According to DFT-r2SCAN, an In atom (with a share of the trapped electrons; neighbours O at 2.11, 2.21, 2.24 and 2.25 Å; nearest metal Zn at 2.58 Å; 1.52 Å from the defect) at an O vacancy (charge 0; the missing O was bonded to 1 In, 1 Ga and 1 Zn; nearest metals In at 1.5 Å, Zn at 1.7 Å, Ga at 2.7 Å, Zn at 2.9 Å and Zn at 3.5 Å) in low-density a-InGaZnO4 (ρ = 4.75 g/cm³) (remark: a learned potential made the glass; includes a lasting rearrangement of the glass) has an increase in s-electron count within the atomic sphere relative to the same atom without the defect of 0.13.
According to DFT-r2SCAN, an In atom (with a share of the trapped electrons; neighbours O at 2.11, 2.13 and 2.21 Å; nearest metal In at 2.93 Å; 2.74 Å from the defect) at interstitial H (charge -1; as a hydroxyl; nearest metals Ga at 2.5 Å, Ga at 2.6 Å, In at 2.7 Å, In at 2.7 Å and In at 2.8 Å) in amorphous In-Ga-Zn-O (In:Ga:Zn = 2:1:1) (remark: a learned potential made the glass; metals trap two of the electrons, and in HSE06 such forms are almost never as stable as charge +1; includes a lasting rearrangement of the glass) has an increase in s-electron count within the atomic sphere relative to the same atom without the defect of 0.13.
At the DFT-r2SCAN level, an In atom (with a share of the trapped electrons; neighbours O at 2.11, 2.17, 2.17, 2.37 and 2.41 Å; nearest metal In at 2.70 Å; 3.04 Å from the defect) at interstitial H (charge -1; as a hydroxyl; nearest metals In at 2.6 Å, In at 2.7 Å, Ga at 2.8 Å, In at 2.8 Å and In at 3.0 Å) in a-InGaO (In:Ga = 1:1) (remark: a learned potential made the glass; the structure isn't a minimum in HSE06; metals trap two of the electrons, and in HSE06 such forms are almost never as stable as charge +1; includes a lasting rearrangement of the glass) shows an increase in s-electron count within the atomic sphere relative to the same atom without the defect of 0.06.
At the DFT-r2SCAN level, an In atom (with a share of the trapped electrons; neighbours O at 2.08, 2.20 and 2.32 Å; nearest metal In at 3.14 Å; 1.65 Å from the defect) at an O vacancy (charge 0; the missing O was bonded to 2 In and 1 Ga; nearest metals In at 1.7 Å, In at 1.8 Å, Ga at 2.4 Å, In at 3.0 Å and Ga at 3.4 Å) in amorphous In-Ga-Zn-O (In:Ga:Zn = 3:2:1) (remark: a learned potential made the glass) shows an increase in s-electron count within the atomic sphere relative to the same atom without the defect of 0.16.